Within r²SCAN, K3BaMg8Ga3F24 [Pm-3m] is found to have a mass density of 3.66 g/cm^3, an energy relative to competing phases of 93 meV/atom and a cohesive energy per atom of 4.61 eV/atom.
Within r²SCAN, ordered Hg0.5Cd0.25Zn0.25Se [P-42m] is found to have a mass density of 6.75 g/cm^3, an energy relative to competing phases of 15 meV/atom and a cohesive energy per atom of 2.22 eV/atom.